Calculated properties

## the gas-phase protolysis TaI5 + HCOOH → Ta(HCOO)I4 + HI
ωB97X-D3(BJ) results
first reactant's reacting Ta–I bond length: 2.61 Å
MBO(Ta–I) for the reacting bond in the first reactant: 1.26
q_Hirshfeld(Ta) in the first reactant: 0.34 e
H–O bond length (reacting bond, second reactant): 0.97 Å
Mayer bond order of the second reactant's reacting hydrogen–oxygen bond: 0.95

## the gas-phase ligand exchange Cu(hfac)(vtms) + AlH3 → CuH(vtms) + AlH2(hfac), hfac: hexafluoroacetylacetonate, vtms: vinyltrimethylsilane, SiC5H12
r²SCAN-D4//ωB97X-D3(BJ) results
remark: not checked against measurements
relative enthalpy ΔH of the singlet TS in step 2 of 2 at 298 K (separated reactants as zero): -138.9 kJ mol⁻¹

## clean TiN(100) surface, reaction SiMe3Cl → SiMe3* + Cl* (SiMe3Cl = chlorotrimethylsilane), at a gas pressure of 10 Pa, in a 1.16 nm² simulation cell
transition-state theory on rev-vdW-DF2//r²SCAN+rVV10 results
remark: this method missed its lab check on sticking probabilities; its electronic state is in doubt; the product can fall back, so it assumes a further step that takes 1 s
log10(r_net / s⁻¹) per site at 150 °C, competing reactions neglected: -5.1
log10(r_net / s⁻¹) per site at 250 °C, competing reactions neglected: -6.4
log10(r_net / s⁻¹) per site at 350 °C, competing reactions neglected: -7.3
log10(r_net / s⁻¹) per site at 450 °C, competing reactions neglected: -8.0

## LaRu3Si2 (space group P6/mmm), r²SCAN geometry
PBEsol + Boltzmann transport with a constant relaxation time results
remark: the same calculation in r2SCAN missed its lab check on Hall coefficients for a constant mean free path; the mean Hall coefficient's sign depends on the scattering that is assumed; so anisotropic that a polycrystal's value can lie far from the mean
weak-field ordinary Hall coefficient at 295 K with the magnetic field along the a axis: 7.43 ×10⁻¹⁰ m³/C
normal Hall coefficient at 295 K in a weak magnetic field parallel to c (negative for n-type conduction): -0.551 ×10⁻¹⁰ m³/C
ordinary ⟨RH⟩ (295 K, B → 0, orientation average): 4.77 ×10⁻¹⁰ m³/C

## gaseous W(CO)4(NCMe), name: (acetonitrile)tetracarbonyltungsten
ωB97M-V//ωB97X-D3(BJ) results
W(5d) character of the hole left by vertical ionisation: 60 %
O(2p) character of the hole left by vertical ionisation: 21 %
C(2p) character of the hole left by vertical ionisation: 16 %
rms radius of the hole orbital for vertical ionization: 1.9 Å

## interstitial Ru in amorphous Si4O5N2, mean over the most stable site of each cell
r²SCAN+rVV10 on r²SCAN geometries results
remark: not checked against measurements; a learned potential made the glass
ε(2+/+) − Ev: 0.39 eV
ε(+/0) − Ev: 1.74 eV
ε(0/-) − Ev: 2.84 eV

## HfO2 in the monoclinic P21/c phase, εxx = εyy = -3% referred to the polar phase's (001) plane, this phase's own lowest-energy orientation
r²SCAN+rVV10 results
average transverse effective charge Z*T of Hf: 5.16 e
average transverse effective charge Z*T of O: -2.58 e

## Hf2CuGe4 (space group Cmcm), r2SCAN structure, axes c < a < b
HSE results
ballistic conductance per unit area across the (001) plane: 0.379 ×10¹⁵ S/m²
ballistic conductance per unit area across the (100) plane: 0.417 ×10¹⁵ S/m²
ballistic conductance per unit area across the (010) plane: 0.188 ×10¹⁵ S/m²
ballistic conductance per unit area across the (110) plane: 0.416 ×10¹⁵ S/m²
ballistic conductance per unit area across the (101) plane: 0.364 ×10¹⁵ S/m²
ballistic conductance per unit area across the (011) plane: 0.378 ×10¹⁵ S/m²

## adsorbate-free Cu(100) surface, ordered monolayer of the phosphonic acid C2H7O3P (R-PO(OH)2 → RPO3H* + ½ H2, R = ethyl)
BEEF-vdW on rev-vdW-DF2 geometries results
remark: not checked against measurements; a small difference, which magnifies errors
ΔE per added molecule (3.94 → 4.51 molecules/nm², ΔE < 0 favorable): -0.9 eV

## a 6-atom Rh cluster on bare β-Si3N4(0001), unreacted with the surface
r²SCAN+rVV10 results
remark: this method missed its lab check; a larger cell may hold a lower, longer shape; rests on an intact structure that is metastable against reacting with the surface; the program warned about an electronic state; the surface is metastable, as it has a lower form
energy of the heaped or upright form less the flat-lying form: 1.16 eV

## gas-phase ligand exchange MoCp2Cl2 + AlH3 → MoHCp2Cl + AlH2Cl
PBE0-D3(BJ)//ωB97X-D3(BJ) results
remark: not checked against measurements
activation enthalpy at 298 K relative to the separated reactants on the singlet surface: -4.1 kJ mol⁻¹

## amorphous InGaO_x (In/Ga = 2/1), O atom (bonded to 3 In and 1 Ga; 3.15 Å from the defect) at an O vacancy (charge +2; the missing O was bonded to 1 In and 2 Ga; nearest metals Ga at 2.3 Å, Ga at 2.4 Å, In at 2.4 Å, Ga at 3.1 Å and Ga at 3.1 Å)
LAK on r²SCAN geometries results
remark: such values missed their lab check; a learned potential made the glass; the structure isn't a minimum in HSE06; includes a lasting rearrangement of the glass
NQCC C_Q for ¹⁷O: 2.12 MHz

## YAl3N4 (space group Cm), titanium dopant on an aluminum site, ordered alloy, Wyckoff position 2a, coordinated by 4 N at an average distance of 1.95 Å
r²SCAN results
remark: this charge state isn't settled
d_min(Ti–N), q = 0: 1.96 Å
titanium displacement from the lattice site in the 0 charge state: 0.11 Å

## WS2 (2H polytype, P63/mmc) containing 7.7×10²⁰ Ta atoms per cm³ on 4.17% of its W lattice sites, bulk layered host at its undoped r2SCAN+rVV10 lattice constants, regularly spaced neutral dopants, without spin-orbit effects
LAK on r²SCAN+rVV10 geometries results
remark: not checked against measurements
EV − EF (undoped host with the same number of holes in jellium): 0.437 eV

## a-InGaZnO4 obtained at a quenching rate of 270 K ps⁻¹, O atom (bonded to 1 In, 2 Ga and 1 Zn; 3.89 Å from the defect) at interstitial H (charge +1; as a hydroxyl; nearest metals Zn at 2.5 Å, Ga at 2.6 Å, In at 2.6 Å, Zn at 2.9 Å and In at 3.1 Å)
r²SCAN results
remark: such values missed their lab check; a learned potential made the glass; the sign means little, as η is near 1
NQCC C_Q for ¹⁷O: 2.22 MHz
asymmetry parameter η of the electric field gradient tensor: 0.90

## chlorine substituting for silicon at the (211) twin boundary in C11b WSi2, solute coverage of one atom per 0.85 nm²
RPBE results
remark: not checked against measurements
solute-induced change in the work of separation per solute atom in the Rice-Wang model, lowest-energy site on either fracture surface (negative = embrittling): -3.47 eV